First-principles data

With HISS, we obtain for a neutral interstitial N atom (Nᵢ) in Nb₇Mo₅ in #65 (24-atom cell) a density of states N(E) averaged over approximately EF ± 0.4 eV of 0.539 states/eV per atom.
With GGA-PBEsol, we obtain for As substituting for Ge (next to 2 Ge and 2 Si) in Sn3Ge4Si5 in Pm (1 in 8) a density of states N(E) averaged over approximately EF ± 0.4 eV of 0.151 states/eV per atom.
With HSE, we obtain for Pd incorporated on the Au sublattice (Pd_{Au}) in WPt₆Au in #123 (1 in 4) a density of states N(E) averaged over approximately EF ± 0.4 eV of 0.518 states/eV per atom.
Calculations on WMo₂VTe₈ in #25 with BEEF-vdW yield a density of states N(E) averaged over approximately EF ± 0.4 eV of 0.396 states/eV per atom, a spin polarization near the Fermi level of -13.23 % and a maximum local spin moment of 0.859 μ_B.
Calculations on In incorporated on the Si sublattice (In_{Si}) (5-fold site) in SrCuSi₃ in #107 (1 in 27) with HSE yield a density of states N(E) averaged over approximately EF ± 0.4 eV of 0.178 states/eV per atom.
Calculations on a neutral Zn-site vacancy (V_{Zn}) (site 2 of 2) in Zn₃GeSb₄ in #121 (32-atom cell) with HSE12 yield a density of states N(E) averaged over approximately EF ± 0.4 eV of 0.325 states/eV per atom.
With GGA-PBEsol, we obtain for Ba₅SbP₂ in #69 a density of states N(E) averaged over approximately EF ± 0.4 eV of 0.611 states/eV per atom.
Calculations on La5PbSiO12 in C2 with v2-sregTM yield a density of states N(E) averaged over approximately EF ± 0.4 eV of 0.621 states/eV per atom.
With SOGGA11, we obtain for Mo incorporated on the Ru sublattice (Mo_{Ru}) in B2 VRu in #221 (1 in 16) a density of states N(E) averaged over approximately EF ± 0.4 eV of 1.398 states/eV per atom.
With r²SCAN, we obtain for IrAgBi2O8 in P2/m a density of states N(E) averaged over approximately EF ± 0.4 eV of 0.445 states/eV per atom.
With r²SCAN, we obtain for Pb incorporated on the Al sublattice (Pb_{Al}) (site 2 of 3) in Ti₂CuAl₃ in #156 (8.33% Pb) a density of states N(E) averaged over approximately EF ± 0.4 eV of 0.706 states/eV per atom.
With HISS, we obtain for ZrFe₄Al₈ in #139 a density of states N(E) averaged over approximately EF ± 0.4 eV of 0.285 states/eV per atom, a spin polarization near the Fermi level of -19.65 % and a maximum local spin moment of 2.545 μ_B.
With r²SCAN, we obtain for a neutral Zn-site vacancy (V_{Zn}) in WRu₂Zn in #225 (32-atom cell) a density of states N(E) averaged over approximately EF ± 0.4 eV of 0.304 states/eV per atom.
With HISS, we obtain for Zr₆AuBi₂ in #157 a density of states N(E) averaged over approximately EF ± 0.4 eV of 0.485 states/eV per atom.
With HSE, we obtain for S incorporated on the O sublattice (S_{O}) (next to 1 Ir) in Ba₂IrO₄ in #139 (1 in 20) a density of states N(E) averaged over approximately EF ± 0.4 eV of 0.278 states/eV per atom.
Calculations on a neutral interstitial H atom (Hᵢ) in ZrNbAlC in #187 (32-atom cell) with r²SCAN yield a density of states N(E) averaged over approximately EF ± 0.4 eV of 0.328 states/eV per atom.
Calculations on Ba₃ScNb₂O₉ in #164 with r²SCAN yield a density of states N(E) averaged over approximately EF ± 0.4 eV of 0.216 states/eV per atom.
Calculations on a neutral interstitial O atom (Oᵢ) in Mg₅Zn in #123 (54-atom cell) with GGA-PBEsol yield a density of states N(E) averaged over approximately EF ± 0.4 eV of 0.394 states/eV per atom.
Calculations on Ba4LaSn3O12 in Im-3m with GGA-PBEsol yield a density of states N(E) averaged over approximately EF ± 0.4 eV of 0.621 states/eV per atom.
With r2SCAN+D3(BJ), we obtain for W incorporated on the Pd sublattice (W_{Pd}) (site 2 of 2) in Ni3Ti-type TiPd₃ (1 in 36) (remark: doubtful: the average over energy may be far from the value at the Fermi level itself, and can even change the other way) a density of states N(E) averaged over approximately EF ± 0.4 eV of 0.404 states/eV per atom.
Calculations on a neutral interstitial C atom (Cᵢ) in Ta₃W₁₃ in #38 (32-atom cell) with r2SCAN+SOC yield a density of states N(E) averaged over approximately EF ± 0.4 eV of 0.353 states/eV per atom.
Calculations on NbW₂SnS₈ in #156 with rVV10 yield a density of states N(E) averaged over approximately EF ± 0.4 eV of 0.258 states/eV per atom.
With GGA-PBEsol, we obtain for Cu₂C₃S₃ in #2 a density of states N(E) averaged over approximately EF ± 0.4 eV of 0.217 states/eV per atom.
With r²SCAN, we obtain for neutral antisite Ir on the Ti sublattice (Ir_{Ti}) in LaTi₂Ir₂ in #139 (25-atom cell) a density of states N(E) averaged over approximately EF ± 0.4 eV of 0.795 states/eV per atom.
With HSE, we obtain for Ni₅AlSe₂ in #139 a density of states N(E) averaged over approximately EF ± 0.4 eV of 0.304 states/eV per atom.
With r²SCAN, we obtain for Ge incorporated on the Si sublattice (Ge_{Si}) in YCo₂Si₂ in #139 (25% Ge) a density of states N(E) averaged over approximately EF ± 0.4 eV of 0.555 states/eV per atom.
With r²SCAN, we obtain for Sc₃Au₃ZnSn₂ in #38 a density of states N(E) averaged over approximately EF ± 0.4 eV of 0.384 states/eV per atom.
With HSE, we obtain for Ga incorporated on the Pt sublattice (Ga_{Pt}) in L12 CoPt₃ (16.7% Ga) a density of states N(E) averaged over approximately EF ± 0.4 eV of 0.306 states/eV per atom, a spin polarization near the Fermi level of 1.05 %, a total spin magnetic moment of the cell of 5.963 μ_B and a maximum local spin moment of 2.546 μ_B.
Calculations on Fe substituting for Co in Heusler Co2MnGa in Fm-3m (1 in 16) with DFT-LDA (remark: doubtful) yield a density of states N(E) averaged over approximately EF ± 0.4 eV of 0.794 states/eV per atom, a spin polarization near the Fermi level of 57.69 %, a total spin magnetic moment of the cell of 31.46 μ_B and a maximum local spin moment of 2.650 μ_B.
Calculations on N incorporated on the O sublattice (N_{O}) (site 3 of 3) in BaRu₂O₈ in #2 (1 in 24) with r²SCAN yield a density of states N(E) averaged over approximately EF ± 0.4 eV of 0.386 states/eV per atom, a spin polarization near the Fermi level of 84.73 %, a total spin magnetic moment of the cell of 5 μ_B and a maximum local spin moment of 0.465 μ_B.
With HSE, we obtain for a neutral Ba vacancy in BaAg2Al2 in I4/mmm (25-atom cell) a density of states N(E) averaged over approximately EF ± 0.4 eV of 0.415 states/eV per atom.
Calculations on In substituting for Al (8-fold site) in MoRu5Al4 in P4/mmm (1 in 16) with r²SCAN yield a density of states N(E) averaged over approximately EF ± 0.4 eV of 0.670 states/eV per atom.